Calculated properties

* C₆H₃N₂SBr [#2]: r²SCAN+rVV10 hole eff. mass (17° from [011̄]) 2.3 m_0, hole eff. mass (12° from [11̄1̄]) 7.0 m_0, hole eff. mass (14° from [101]) 10 m_0
* Mo₂Sb₂O₁₁ [#166]: r²SCAN+rVV10 hole effective mass in the ab plane 2.4 m_0